First-principles data

HSE06 run on silicon-I, Ru interstitial (Ru_{i}), charge 0, spin 1, about Td symmetry, nucleus: Si with 4 Si at 2.35 to 2.36 Å, 5.93 Å from the atom with the most spin, mean of 12 alike finished: net spin on the atom (in its Voronoi cell) = 0.004 electrons, net p spin on the atom (in its PAW sphere) = 0.001 electrons
DD-PBE0 on HSE06 geometries run on beta-silicon nitride, B dopant on a Si site (B_{Si}), charge 0, spin 1/2, about Cs symmetry, nucleus: Si with 4 N at 1.73 to 1.74 Å, 3.41 Å from the atom with the most spin, mean of 4 alike finished: net spin on the atom (in its Voronoi cell) = 0.000 electrons
PBEsol on HSE06 geometries run on alpha-quartz SiO2 [P3221], B on Si's site next to N on O's site, charge -1, spin 1/2, about C1 symmetry, nucleus: Si with 4 O at 1.58 to 1.63 Å, 3.71 Å from the atom with the most spin finished: net spin on the atom (in its Voronoi cell) = 0.003 electrons
PBEsol on HSE06 geometries run on m-hafnium oxide, Ti interstitial (Ti_{i}), charge +3, spin 1/2, about C1 symmetry, nucleus: Ti with 6 O at 1.89 to 2.67 Å and 2 Hf at 2.57 to 2.69 Å, part of the defect and with the most spin finished: net spin on the atom (in its Voronoi cell) = 0.640 electrons